{"compound": "Rb2CaZn2Se4", "space_group": "C2/m", "system": "(010) surface, 8.2 Å film", "method": "HISS", "E_vac − E_CBM [eV]": 2.59}
{"compound": "CdHgS2", "space_group": "P3m1", "system": "(11-20) surface, 6.2 Å film", "method": "HSE06", "E_vac − E_CBM [eV]": 3.88}
{"compound": "SnAlO3(11-20)", "space_group": "P-31m", "system": "5.0 Å thick layer", "method": "r2SCAN", "E_vac − E_CBM [eV]": 3.95}
{"compound": "InNa5S4(100)", "space_group": "P2_1/m", "system": "13.4 Å thick layer", "method": "HSE06", "E_vac − E_CBM [eV]": 1.98}
{"compound": "Sr2NF(001)", "space_group": "Fd-3m", "system": "5.3 Å thick layer", "method": "PBEsol", "E_vac − E_CBM [eV]": 1.63}
{"compound": "Cd2ZnBe3Se3Te3(10-10)", "space_group": "P31m", "system": "12.2 Å thick layer", "method": "PBEsol+D3(BJ)", "E_vac − E_CBM [eV]": 3.71}
{"compound": "Hg3STe2(100)", "space_group": "Imm2", "system": "6.7 Å thick layer", "method": "HSE06", "E_vac − E_CBM [eV]": 4.09}
{"compound": "NaBaAgSnSe4", "space_group": "I-4", "system": "(100) surface, 11.1 Å film", "method": "optB88-vdW", "E_vac − E_CBM [eV]": 4.46}